Simulation summary

We ran ωB97M-V//r2SCAN+rVV10 on the reaction O-H* + Si2Cl6 → O-Si(SiCl3)Cl2* + HCl on methylated amorphous SiO2 (a model of SiOCH), with 2.8 Si-CH3 and 1.4 OH per nm² (1.45 nm² cell) (remark: not checked against measurements; one patch of a glass that a learned potential made; the slab may have a lower form) and found that its reaction energy from the separated reactants to the adsorbed products is -0.85 eV, its reaction energy including product desorption, relative to the separated reactants is -0.69 eV and its energy required to desorb the gaseous product is 0.16 eV.